Task: estimate the HSE result for a substitutional Pt impurity at the Si site in 3C-silicon carbide (F-43m, cubic) (3C polytype, charge +1, spin 1/2, about C1 symmetry, nucleus: Si with 4 C at 1.88 Å, 3.15 Å from the atom with the most spin).
Answer: net spin within the atom's Voronoi cell 0.018 electrons, atomic s spin population ρs (PAW sphere) 0.001 electrons, atomic p spin population ρp (PAW sphere) 0.003 electrons and atomic d spin population ρd (PAW sphere) 0.005 electrons

Task: estimate the r²SCAN+rVV10//rev-vdW-DF2 result for HI* + Cl* → HCl* + I* on Rh(111) predosed to 6.0 Cl per nm² (slab area 1.01 × 10⁻¹⁴ cm² per cell) (remark: the same calculation in rev-vdW-DF2 missed its lab check on clean surfaces' barriers; the barrier may be too low, as DFT didn't follow the whole path; DFT didn't follow the whole path; the slab's lower magnetic state isn't used).
Answer: activation barrier from reactants adsorbed at infinite separation 0.68 eV and activation energy of the reverse reaction from the separately adsorbed products 1.32 eV

Q: What does RPBE//r²SCAN+rVV10 give for the reaction Si* + F* + H(Me2amd)(g) → Si(Me2amd)* + HF(g) (Me2amd = N,N'-dimethylacetamidinate) at a top Si atom (originally bonded to 3 N and 1 F) on β-phase Si3N4(0001) with surface densities of 6.0 nm⁻² for fluorine and 6.0 nm⁻² for NH (periodic surface cell, 1.50 nm² in area) (remark: not checked against measurements)?
A: The ligand-uptake reaction energy is 1.86 eV.

Task: estimate the harmonic transition-state theory on rev-vdW-DF2 result for the reaction SiCl2N(CH3)2* → SiClN(CH3)2* + Cl* on Sc/Si-terminated ScSi(010) (axes c < a < b) (remark: this method missed its lab check on barriers; the saddle has no imaginary mode on a rigid slab).
Answer: log10 of the forward rate constant in s⁻¹ at 200 °C 12.4, log10 of the forward rate constant in s⁻¹ at 300 °C 12.4, log10 of the forward rate constant in s⁻¹ at 400 °C 12.4 and log10 kb (s⁻¹ per site, unit coverages) at 300 °C 7.6

Q: What does DFT-LDA give for 5L MoSe2 with layer sequence AbA–BcB–CaC–BcB–AbA (bottom to top) (stacking order: bottom → top, anions: uppercase) (remark: not checked against measurements; the LDA lacks long-range dispersion)?
A: The interlayer binding energy per unit area per interface is 12.87 meV/Å².

Q: What does HSE06 on r²SCAN geometries give for an O atom (bonded to 2 Ga and 1 Zn; 3.27 Å from the defect) at an O vacancy (charge 0; the missing O was bonded to 2 Ga and 1 Zn; nearest metals Ga at 1.6 Å, Zn at 1.8 Å, Ga at 2.3 Å, Ga at 2.5 Å and Zn at 3.4 Å) in amorphous Ga-Zn oxide (Ga:Zn = 2:1) (remark: such values missed their lab check; a learned potential made the glass)?
A: The ¹⁷O QCC (C_Q) is 4.92 MHz.

Q: What does LAK on r²SCAN geometries give for an In atom (bonded to 5 O; 3.82 Å from the defect) at interstitial H (charge +1; as a hydroxyl; nearest metals In at 2.6 Å, In at 2.7 Å, In at 2.8 Å, In at 2.9 Å and In at 3.1 Å) in In-Zn-O in the amorphous phase (In:Zn at. ratio 5:1) (remark: such values missed their lab check, which had only other elements; a learned potential made the glass)?
A: The ¹¹⁵In NMR quadrupolar coupling parameter C_Q is -180 MHz.

Task: estimate the r²SCAN on HSE06 geometries result for N on O's site next to N on O's site in HfO2 (Pca21) (charge -1, spin 1/2, on the O site with 3 Hf at a mean 2.10 Å and the O site with 4 Hf at a mean 2.18 Å, about C1 symmetry, nucleus: Hf with 6 O at 2.04 to 2.27 Å and 1 N at 2.17 Å, 2.17 Å from the atom with the most spin) (remark: this charge is never the stable one; the electron may be partly the host's own; the isotropic part lacks core polarization).
Answer: ¹⁷⁷Hf Fermi contact hyperfine interaction -25.2 MHz and ¹⁷⁷Hf dipolar HFC A_dip (A∥ = A_iso + 2A_dip) -0.48 MHz

Q: What does GGA-PBEsol give for the band of the bend of OH bonded to two Al (mixed with the symmetric Mo-O stretch of O bonded to two Al and Mo; the 3rd highest in wavenumber of 3 such; 2 modes per cell) at the reacting site after the step O-H* + (O)2MoF4* → (O)3MoF3* + HF (earlier: MoF6 binds at O-H and loses F as HF, then the grafted group loses F as HF to another O-H) on hydroxylated alpha-Al2O3 (0001) carrying 15.3 × 10¹⁴ bridging OH/cm² (computational cell 1.4 nm² in area) (remark: not checked against measurements; the product may have lower forms; rough, from few k-points)?
A: The absolute IR intensity A per cell (E ∥ surface, both directions summed) is 170 km/mol.

Q: What does RPBE on rescaled r²SCAN geometries give for H_i diffusion in niobium diboride (NbB2) (P6/mmm, hexagonal) (remark: not checked against measurements; the real crystal is probably full of vacancies, unlike this ideal one)?
A: The diffusion barrier in the (001) plane without zero-point correction is 0.37 eV and the activation energy for migration in the (001) plane including r2SCAN zero-point energy is 0.35 eV.

Q: What does ωB97M-V/SMD//B3LYP-D4 give for the oxidation of SiHF2-SiH3 (a cluster analogue of silicon) at its Si-Si linkage by H2O2 plus HF in aqueous media (3 additional explicit water molecules, 1 M preassociated etchant, stepwise oxidation) (remark: this method missed its lab check; in ωB97M-V/SMD it lies below a neighboring minimum, so is no barrier from that side)?
A: The G(TS1) − G(separated reactants) for Si–O bond formation with H transfer at 25 °C is 35.7 kJ mol⁻¹.

Q: What does r²SCAN give for GaAlAs2 (space group P-4m2) in which Mg replaces 3.12% of the Ga atoms (3.4×10²⁰ cm⁻³) (long-range-ordered alloy, regularly spaced neutral dopants, constrained to the pristine r2SCAN cell, no SO coupling) (remark: not checked against measurements)?
A: The dopant scattering strength for holes 0.17 eV from the band edge at scattering vector 0.48 Å⁻¹, as rms matrix element times cell volume is 36 eV Å³.